| Formula | Case | Functional | Remark | Result |
|---|---|---|---|---|
| surface Co(CH<sub>2</sub>CHCH<sub>2</sub>)(CO)<sub>3</sub> splitting into Co(CH<sub>2</sub>CHCH<sub>2</sub>)(CO)<sub>2</sub> and CO, all adsorbed, on Co/Si-terminated CoSi(100) precovered with 5.1 I per nm² | supercell area of 1.56 nm² | rev-vdW-DF2 | this method missed its lab check on clean surfaces' barriers | activation barrier relative to the adsorbed reactant 1.71 eV; TS energy vs. gas-phase reactant 1.33 eV |
| MoO<sub>2</sub>Cl<sub>2</sub>* → MoO<sub>2</sub>Cl* + Cl* on Mo(110) precovered with 14.3 Al/nm² | supercell area of 1.12 nm² | RPBE//rev-vdW-DF2 | it may split as it lands | activation barrier relative to the adsorbed reactant 0.28 eV |
| reaction Ru(acac)2(CO)2* → Ru(CH3C(O)CHC(CH2)O)(acac)(CO)2* + H* on Ru(10-15) | acac: acetylacetonate | optB88-vdW//rev-vdW-DF2 | the same calculation in rev-vdW-DF2 missed its lab check; the barrier may be far too high, as the path may not begin at the reactant's lowest pose | activation barrier relative to the adsorbed reactant 0.56 eV |
| splitting of adsorbed CN into C and N adatoms on Co/Si-terminated CoSi<sub>2</sub>(110) | - | r2SCAN+rVV10//rev-vdW-DF2 | the same calculation in rev-vdW-DF2 missed its lab check | activation barrier relative to the adsorbed reactant 1.57 eV |
| the reaction Al(dmap)* → Al* + dmap* on Al-terminated Ni2Al3(10-11) | dmap: 1-dimethylamino-2-propoxide | r2SCAN+rVV10//rev-vdW-DF2 | the same calculation in rev-vdW-DF2 missed its lab check; DFT didn't follow the whole path | activation barrier relative to the adsorbed reactant 0.83 eV |
| Nb(CH<sub>3</sub>)<sub>3</sub>Cl<sub>2</sub>(ads) → Nb(CH<sub>2</sub>)(CH<sub>3</sub>)<sub>2</sub>Cl<sub>2</sub>(ads) + H(ads) on NbSi<sub>2</sub>(10-12) (Si termination, Si precoverage 13.7 nm⁻²) | supercell area of 1.53 nm² | optB88-vdW//rev-vdW-DF2 | the same calculation in rev-vdW-DF2 missed its lab check on clean surfaces' barriers; an adsorbed state may be short-lived; a ligand has nearly left the adsorbed molecule; the layer has a lower arrangement that the search missed | activation barrier relative to the adsorbed reactant 1.19 eV |
| SiH<sub>3</sub>N(CH<sub>3</sub>)<sub>2</sub>* → N(CH<sub>3</sub>)<sub>2</sub>* + SiH<sub>3</sub>* on Si/Ti-terminated Ti<sub>5</sub>Si<sub>3</sub>(0001) | - | RPBE//rev-vdW-DF2 | the program warned about an electronic state; it probably has a faster way to split | activation barrier relative to the adsorbed reactant 0.66 eV; TS energy vs. gas-phase reactant -1.13 eV |
| dissociation of adsorbed MoOBr into adsorbed MoO and Br on Mo/Si-terminated tetragonal MoSi<sub>2</sub>(110) | - | r2SCAN+rVV10//rev-vdW-DF2 | the same calculation in rev-vdW-DF2 missed its lab check | activation barrier relative to the adsorbed reactant 1.89 eV |
| H-elimination step cyclo[C(O)CH<sub>2</sub>CH<sub>2</sub>CCHCH<sub>2</sub>CH<sub>2</sub>CH]* → cyclo[C(O)CCH<sub>2</sub>CH<sub>2</sub>CHCCH<sub>2</sub>CH<sub>2</sub>]* + H* on an Pt(111) slab | - | optB88-vdW//rev-vdW-DF2 | the same calculation in rev-vdW-DF2 missed its lab check | activation barrier relative to the adsorbed reactant 0.64 eV |
| the reaction Rh(MeCp)(chd)* → Rh(MeCp)* + chd* on Rh(211) precovered with 1.7 (MeCp) per nm² | 1.78 nm² cell, chd: 1,3-cyclohexadiene | rev-vdW-DF2 | this method missed its lab check on clean surfaces' barriers; an adsorbed state may be short-lived; the layer has a lower arrangement that the search missed; DFT didn't follow the whole path | activation barrier relative to the adsorbed reactant 1.55 eV |
| RhCl<sub>2</sub>(ad) → RhCl(ad) + Cl(ad) on Al/Rh-terminated RhAl(110) precovered with CH at 7.9 × 10¹⁴ cm⁻² | supercell area of 1.01 nm² | RPBE//rev-vdW-DF2 | the surface itself rearranges; the barrier may be too high, as the path starts above the reactants' lowest state; the saddle has no imaginary mode on a rigid slab; the layer rearranges into a higher form than its reference, and a lower one may exist; the search may have missed a lower arrangement of the layer; the barrier may be too low, as DFT didn't follow the whole path | activation barrier relative to the adsorbed reactant 1.36 eV; transition-state energy relative to the separately adsorbed products 1.22 eV |
| the reaction ScCp2Cl* → ScCpCl* + (Cp)* on Sc/Si-terminated ScSi(010) (axes c < a < b) | - | rev-vdW-DF2 | this method missed its lab check; DFT didn't follow the whole path | activation barrier relative to the adsorbed reactant 0.37 eV; TS energy vs. gas-phase reactant -2.09 eV |
| elementary step CH<sub>2</sub>CHCH* → CHCHCH* + H* on the Al/Cu-terminated η2-CuAl(001) surface, with cell axes ordered b < c < a | - | optB88-vdW//rev-vdW-DF2 | the same calculation in rev-vdW-DF2 missed its lab check | activation barrier relative to the adsorbed reactant 1.13 eV |
| SiCl<sub>2</sub>SiCl<sub>3</sub>–Cl bond-breaking step Si<sub>2</sub>Cl<sub>6</sub>* → SiCl<sub>2</sub>SiCl<sub>3</sub>* + Cl* on Si-terminated TaSi<sub>2</sub>(10-12) with 6.5 CH<sub>3</sub> nm⁻² preadsorbed | supercell area of 1.53 nm² | optB88-vdW//rev-vdW-DF2 | the same calculation in rev-vdW-DF2 missed its lab check on clean surfaces' barriers; the surface itself rearranges; the barrier may be too low, as DFT didn't follow the whole path | activation barrier relative to the adsorbed reactant 0.62 eV; TS energy vs. gas-phase reactant -0.07 eV |
| reaction Ir(C2H4)2(acac)* → Ir(C2H4)2* + acac* on Ir(111) precovered with 5.6 CO per nm² | 1.61 nm² cell, acac: acetylacetonate | RPBE//rev-vdW-DF2 | DFT didn't follow the whole path; the reactant is unbound in this method, so this means little | activation barrier relative to the adsorbed reactant 0.61 eV |
| the reaction AlCpCl2* → AlCpCl* + Cl* on Al/Ir-terminated IrAl(110) | - | optB88-vdW//rev-vdW-DF2 | the same calculation in rev-vdW-DF2 missed its lab check; an adsorbate's ring lies on the surface, and has nearly left its metal; the saddle has no imaginary mode on a rigid slab | activation barrier relative to the adsorbed reactant 0.40 eV |
| the reaction CH3CNCH3* → CH3N* + CH3C* on Al-terminated NiAl(100) | - | rev-vdW-DF2 | this method missed its lab check | activation barrier relative to the adsorbed reactant 0.95 eV |
| surface dissociation step C<sub>2</sub>H<sub>4</sub>(ad) → 2 CH<sub>2</sub>(ad) on RuAl(110), Al/Ru termination | - | RPBE//rev-vdW-DF2 | - | activation barrier relative to the adsorbed reactant 1.43 eV; TS energy vs. gas-phase reactant 0.80 eV |
| CH<sub>3</sub>CH<sub>2</sub>CH<sub>2</sub>C(ads) → CH<sub>3</sub>CH<sub>2</sub>CHC(ads) + H(ads) on HfSi(210) (Si termination, b < c < a setting) | - | RPBE//rev-vdW-DF2 | - | activation barrier relative to the adsorbed reactant 0.62 eV |
| reaction Sc(cyclo[C(CH2)CHCHCHCH])(MeCp)2* → Sc(MeCp)2* + cyclo[C(CH2)CHCHCHCH]* on Al/Sc-terminated Al3Sc(111) | - | optB88-vdW//rev-vdW-DF2 | the same calculation in rev-vdW-DF2 missed its lab check; a bond is so stretched that an adsorbate may be little more than its pieces; an adsorbate's ring lies on the surface, and has nearly left its metal; the surface itself rearranges | activation barrier relative to the adsorbed reactant 0.36 eV |
| the reaction Al(C2H5)Br2* → Al(C2H5)Br* + Br* on Al-terminated D023-ZrAl3(110) | - | optB88-vdW//rev-vdW-DF2 | the same calculation in rev-vdW-DF2 missed its lab check | activation barrier relative to the adsorbed reactant 0.04 eV; TS energy vs. gas-phase reactant -2.05 eV |
| reaction Cu(iPr-amd)* → Cu(CH3CH(CH2)NC(CH3)NCH(CH3)CH3)* + H* on Al-terminated θ-CuAl2(001) precovered with 2.7 CH3CH(CH2)CH3 per nm² | 1.83 nm² cell, iPr-amd: N,N'-diisopropylacetamidinate | r2SCAN+rVV10//rev-vdW-DF2 | the same calculation in rev-vdW-DF2 missed its lab check on clean surfaces' barriers; the surface itself rearranges; the layer rearranges into a lower form than its reference; counts from the reactant's rearranged layer; the search may have missed a lower arrangement of the layer | activation barrier relative to the adsorbed reactant 1.81 eV |
| reaction dmap* → CH3CHCH2N(CH3)CH3* + O* on Ni/Si-terminated NiSi(010) (axes b < a < c) | dmap: 1-dimethylamino-2-propoxide | optB88-vdW//rev-vdW-DF2 | the same calculation in rev-vdW-DF2 missed its lab check | activation barrier relative to the adsorbed reactant 1.31 eV |
| the reaction C2H2* → 2 CH* on Si-terminated Mo3Si(110) precovered with 17.7 Si per nm² | 1.35 nm² cell | optB88-vdW//rev-vdW-DF2 | the same calculation in rev-vdW-DF2 missed its lab check on clean surfaces' barriers; the surface itself rearranges; the search may have missed a lower arrangement of the layer; the barrier may be too low, as DFT didn't follow the whole path | activation barrier relative to the adsorbed reactant 1.37 eV; TS energy vs. gas-phase reactant -0.98 eV; coverage-induced shift of the transition-state energy from its clean-surface value, both relative to the gas phase 0.20 eV |